When KLuP2O7 (P21/c) (at 300 K) is calculated with r2SCAN, the median free path of the heat carriers is 5.1 nm and the median heat-carrier lifetime is 2.5 ps.
When triclinic silver copper plutonium oxide AgCuPu2O8 (P-1) is calculated with r²SCAN shifted to the HSE06 gap, the direct optical absorption coefficient α at λ = 589 nm is 21 per μm.
We ran r2SCAN on Rb2LiLa(BO3)2 (P21/c) (at 300 K) and found that its percent 4-phonon contribution to τ⁻¹ of heat-carrying phonons is 8 and its percentage of lattice thermal conductivity from wave-like tunnelling is 32.
When hexagonal GST124 (R-3m) is calculated with HSE06+SOC, the thermoelectric power of the undoped crystal at 900 K is 41 μV K⁻¹.
When rhombohedral cesium mercury cobalt bromide CsHgCo2Br8 (R-3) is calculated with r²SCAN+U+rVV10, the EFG tensor eigenvalue Vzz for Hg is -1.88 ×10²¹ V/m² and the mercury electric field gradient (EFG) asymmetry parameter is 0.12.
When orthorhombic iridium platinum silicide IrPtSi2 (Pmc21) is calculated with r2SCAN, the EFG tensor eigenvalue Vzz for Ir is 14.9 ×10²¹ V/m², the iridium electric field gradient (EFG) asymmetry parameter is 0.27, the magnitude of the Ir quadrupole coupling constant is 293 MHz, the position of the highest-frequency peak in the iridium NQR spectrum is 148 MHz, the EFG tensor eigenvalue Vzz for Pt is 13.3 ×10²¹ V/m² and the platinum electric field gradient (EFG) asymmetry parameter is 0.76.
When p-type transport in tetragonal Bi3O2Se3 (I4/mmm) is calculated with r²SCAN+SOC (remark: The undoped crystal's own electrons and holes change the coefficient by 10 μV/K or more up to 10¹⁹ per cm³ at 300 K, up to 10²⁰ at 600 K and up to 10²⁰ at 900 K, and the second set's often at heavier doping and lower temperature too. Those values, of which some even have their sign reversed, hang on the gap, and on giving electrons and holes the same relaxation time. r2SCAN usually makes a gap too narrow), the (PF/τ)_max (300 K) is 15 ×10¹⁰ W/(m K² s), the (PF/τ)_max (600 K) is 31 ×10¹⁰ W/(m K² s) and the (PF/τ)_max (900 K) is 41 ×10¹⁰ W/(m K² s).
When La3CuO2S3 (Pnma) (on the r2SCAN structure) is calculated with G₀W₀@PBE, the computed bandgap is 2.05 eV.
When tetragonal FeBa2O3F (P4/nmm) is calculated with r²SCAN+SOC, the Fe orbital moment for magnetization along the c axis is 0.019 μ_B and the m_orb(Fe) for M ∥ [110] is 0.020 μ_B.
When orthorhombic intermetallic MnNiRhPt (Pmmm) is calculated with r2SCAN, the manganese electric field gradient (EFG) asymmetry parameter is 0.13.
We ran r²SCAN+rVV10 with HSE06 band edges on the cotunnite-type BaH2(001)/trigonal La2O3(0001) interface (remark: this method missed its lab check) and found that its ΔEc (BaH2 relative to La2O3) is -0.48 eV.
When tetragonal intermetallic Ce3PtIn11 (P4/mmm) is calculated with r2SCAN, the average QTAIM atomic volume of Ce is 22.5 Å^3, the average QTAIM atomic volume of Pt is 25.2 Å^3 and the average QTAIM atomic volume of In is 25.8 Å^3.
We ran r²SCAN+SOC on tetragonal zirconium nickel ruthenium antimonide Zr2NiRuSb2 (I-42d) (remark: The undoped crystal's own electrons and holes change the coefficient by 10 μV/K or more up to 10¹⁸ per cm³ at 600 K and up to 10¹⁹ at 900 K, and the second set's often at heavier doping and lower temperature too. Those values, of which some even have their sign reversed, hang on the gap, and on giving electrons and holes the same relaxation time. HSE06 gives these bands a gap of 0.83 eV) and found that its Sa (undoped, 300 K) is -122 μV K⁻¹.
We ran r2SCAN on the Mössbauer signal from 197Au nuclei in rhombohedral yttrium gold fluoride YAu3F12 (R-3c) and found that its quadrupolar splitting for Au is -2.20 mm/s, its EFG tensor eigenvalue Vzz for Au is -20.7 ×10²¹ V/m² and its gold electric field gradient (EFG) asymmetry parameter is 0.14.
We ran r²SCAN+rVV10 on Bi(0001) in contact with BAs(110) (remark: this method failed its lab check) and found that its wetting angle θ is 67 °.
We ran r²SCAN+SOC on rhombohedral intermetallic VWMnCo9 (R3m) and found that its W orbital moment for magnetization along the c axis is 0.038 μ_B, its Mn orbital moment for magnetization along the c axis is 0.014 μ_B, its mL(W) with spins along the a direction is 0.033 μ_B and its mL(Mn) with spins along the a direction is 0.020 μ_B.
When p-type transport in monoclinic lanthanum gallium nitride La2GaN3 (C2/c) is calculated with HSE06+SOC, the maximum S²σ/τ at 300 K for abs(S) ≥ 100 μV/K is 12 ×10¹⁰ W/(m K² s).
When the 197Au Mössbauer spectrum of ScAu2Si (Cmcm) is calculated with r2SCAN, the quadrupolar splitting for Au is 0.99 mm/s, the EFG tensor eigenvalue Vzz for Au is 8.43 ×10²¹ V/m² and the gold electric field gradient (EFG) asymmetry parameter is 0.81.
When rhombohedral intermetallic CrIr2Pd (R-3m) is calculated with r2SCAN, the EFG tensor eigenvalue Vzz for Ir is 4.62 ×10²¹ V/m² and the iridium electric field gradient (EFG) asymmetry parameter is 0.55.
When tetragonal intermetallic La2MnPt9 (P4/mmm) is calculated with r2SCAN, the EFG tensor eigenvalue Vzz for Mn is -0.34 ×10²¹ V/m² and the manganese electric field gradient (EFG) asymmetry parameter is 0.27.
We ran r²SCAN shifted to the HSE06 gap on CsZnF4 (C2/c) and found that its direct optical absorption coefficient α at λ = 589 nm is 33 per μm.
When tetragonal intermetallic La3AgIn2 (P4/mmm) is calculated with r2SCAN, the T_Curie is 76 K, the magnetic transition temperature from mean-field theory (MFT) is 94 K and the TCW is 84 K.
We ran r2SCAN on LiGd2OsO6 (P21/c) and found that its EFG tensor eigenvalue Vzz for Os is 3.01 ×10²¹ V/m², its osmium electric field gradient (EFG) asymmetry parameter is 0.58, its magnitude of the Os quadrupole coupling constant is 62.5 MHz and its position of the highest-frequency peak in the osmium NQR spectrum is 33.0 MHz.
When Fe3(AsO4)2(O2)4 (P-1) is calculated with r²SCAN+U, the incompressibility is 41 GPa.